SnAs3 (R-3m); r²SCAN (remark: metallic, and in good metals electrons carry most of the heat); bulk modulus divided by modulus of rigidity: 1.77; longitudinal sound velocity: 3.61 km/s; transverse sound velocity: 2.05 km/s; Debye velocity: 2.28 km/s; T_D: 234 K; amorphous limit of the lattice thermal conductivity: 0.51 W m⁻¹ K⁻¹
Fe8Co2Ga (C2/m, no. 12); r²SCAN (remark: metallic, and in good metals electrons carry most of the heat); bulk modulus divided by modulus of rigidity: 1.99; longitudinal sound velocity: 5.99 km/s; transverse sound velocity: 3.28 km/s; Debye velocity: 3.66 km/s; T_D: 479 K; amorphous limit of the lattice thermal conductivity: 1.3 W m⁻¹ K⁻¹
Y2PdGa2 (C2/m, no. 12); r²SCAN (remark: metallic, and in good metals electrons carry most of the heat); bulk modulus divided by modulus of rigidity: 2.20; longitudinal sound velocity: 4.61 km/s; transverse sound velocity: 2.45 km/s; Debye velocity: 2.74 km/s; T_D: 294 K; amorphous limit of the lattice thermal conductivity: 0.69 W m⁻¹ K⁻¹
Nd2AlGe6 (C2/m, no. 12); r²SCAN (remark: metallic, and in good metals electrons carry most of the heat); bulk modulus divided by modulus of rigidity: 1.73; longitudinal sound velocity: 4.63 km/s; transverse sound velocity: 2.65 km/s; Debye velocity: 2.94 km/s; T_D: 317 K; amorphous limit of the lattice thermal conductivity: 0.72 W m⁻¹ K⁻¹
Fe4OF6 (P42/nmc); r2SCAN+U; bulk modulus divided by modulus of rigidity: 3.32; longitudinal sound velocity: 6.11 km/s; transverse sound velocity: 2.83 km/s; Debye velocity: 3.19 km/s; T_D: 423 K; amorphous limit of the lattice thermal conductivity: 1.3 W m⁻¹ K⁻¹
C10H11NO2 (P-1, no. 2); r2SCAN+rVV10; bulk modulus divided by modulus of rigidity: 2.02; longitudinal sound velocity: 4.21 km/s; transverse sound velocity: 2.30 km/s; Debye velocity: 2.57 km/s; T_D: 374 K; amorphous limit of the lattice thermal conductivity: 1.2 W m⁻¹ K⁻¹
W2Ni8Pt (C2/m, no. 12); r²SCAN (remark: metallic, and in good metals electrons carry most of the heat); bulk modulus divided by modulus of rigidity: 2.45; longitudinal sound velocity: 5.40 km/s; transverse sound velocity: 2.78 km/s; Debye velocity: 3.11 km/s; T_D: 407 K; amorphous limit of the lattice thermal conductivity: 1.2 W m⁻¹ K⁻¹
Mn3OF5 (C2/m, no. 12); r2SCAN+U; bulk modulus divided by modulus of rigidity: 2.90; longitudinal sound velocity: 6.01 km/s; transverse sound velocity: 2.92 km/s; Debye velocity: 3.28 km/s; T_D: 421 K; amorphous limit of the lattice thermal conductivity: 1.2 W m⁻¹ K⁻¹
HfZrAu2Ga2 (P-6m2); r²SCAN (remark: metallic, and in good metals electrons carry most of the heat); bulk modulus divided by modulus of rigidity: 1.96; longitudinal sound velocity: 4.44 km/s; transverse sound velocity: 2.45 km/s; Debye velocity: 2.73 km/s; T_D: 308 K; amorphous limit of the lattice thermal conductivity: 0.75 W m⁻¹ K⁻¹
NiRuP (F-43m); r²SCAN (remark: metallic, and in good metals electrons carry most of the heat); bulk modulus divided by modulus of rigidity: 2.38; longitudinal sound velocity: 6.72 km/s; transverse sound velocity: 3.49 km/s; Debye velocity: 3.90 km/s; T_D: 498 K; amorphous limit of the lattice thermal conductivity: 1.4 W m⁻¹ K⁻¹
GdSI (Pmmn, no. 59); r2SCAN+rVV10; bulk modulus divided by modulus of rigidity: 1.52; longitudinal sound velocity: 2.79 km/s; transverse sound velocity: 1.65 km/s; Debye velocity: 1.83 km/s; T_D: 167 K; amorphous limit of the lattice thermal conductivity: 0.32 W m⁻¹ K⁻¹
Y2FeIr2 (Immm, no. 71); r²SCAN (remark: metallic, and in good metals electrons carry most of the heat); bulk modulus divided by modulus of rigidity: 3.25; longitudinal sound velocity: 4.27 km/s; transverse sound velocity: 2.00 km/s; Debye velocity: 2.25 km/s; T_D: 247 K; amorphous limit of the lattice thermal conductivity: 0.63 W m⁻¹ K⁻¹